Simulation summary

| formula | symmetry | system | observed | theory | result |
|---|---|---|---|---|---|
| Li₄PdF₂ | I4/mmm, no. 139 | - | - | DFT (r2SCAN) | enthalpy of formation -1.88 eV per atom |
| Ba₆ZnSn₃Nb₂O₁₈ | I4/mmm, no. 139 | - | - | hybrid DFT (HSE06) | calculated energy gap 3.52 eV |
| TlGeCl₃ | R3c, no. 161 | - | - | DFT (r2SCAN) | volume 30.6 Å3/atom |
| trigonal Y₂O₂S | - | - | band gap = 4.7 eV | DFT (r2SCAN) | calculated energy gap 3.42 eV |
| Na₂BaO | P4/nmm, no. 129 | - | - | DFT (PBEsol) | calculated density 2.93 g/cm3; N(E_F) 0.26 per eV per atom |
| TaWTe4 | P-6m2 | - | - | r2SCAN, from the optical spectrum | free-carrier plasma frequency ω_p 1.74 eV |
| TaOsSb | F-43m, no. 216 | - | - | r2SCAN, Reuss's bound at 300 K | Reuss bulk modulus K_R at room temperature (r2SCAN) 201 GPa |
| LiRuPtGe | Pnma, no. 62 | - | - | DFT (PBEsol) | volume 12.8 Å3/atom |
| Hf₂PdH₂ | I4/mmm, no. 139 | element: H | - | PET-MAD, harmonic (on a structure that the potential relaxed and DFT didn't) | lowest zone-center optical phonon frequency (MLIP, imaginary shown as negative) 87 cm⁻¹; highest Γ-point phonon frequency without LO-TO splitting (machine-learning potential) 1111 cm⁻¹; lowest cell-doubling zone-boundary phonon frequency (MLIP, imaginary modes shown as negative) 35 cm⁻¹; frequency of the most unstable phonon mode with a machine-learned interatomic potential (negative, or 0 if all modes are stable) 0 cm⁻¹; phonon ω_max (MLIP) 1133 cm⁻¹; first moment of the normalised phonon DOS from a machine-learned potential 477 cm⁻¹ |
| 2H-LiNbS₂ | - | - | - | r2SCAN+D4 | calculated energy gap 0.82 eV |
| BaY₂PdO₅ | P4/mbm, no. 127 | - | - | DFT (r2SCAN) | isotopically pure average lattice thermal conductivity at room temperature (r2SCAN, BTE) 3.23 W m-1 K-1; four-phonon contribution to the total scattering rate of heat-carrying phonons at room temperature (BTE, r2SCAN) 10 % |
| Hg5O | P-3m1 | - | - | r2SCAN+rVV10 | calculated density 13.86 g/cm3; cohesion energy 1.18 eV per atom; N(E_F) 0.38 per eV per atom |
| Mg2Rh4TlSn | I41/amd | - | - | DFT (r2SCAN) | volume 15.8 Å3/atom |
| K₃Au₄Zn₅ | R3m, no. 160 | - | - | r2SCAN+rVV10, from the Fermi surface | average plasma frequency ω_p 3.99 eV |
| Bi₂TeO₆ | P2₁/c, no. 14 | - | - | DFT (r2SCAN) | clamped-ion dielectric permittivity ε(∞) 5.44 |
| CsAuSe₂ | P4/mbm, no. 127 | - | - | r2SCAN+rVV10 | static dielectric constant 8.7 |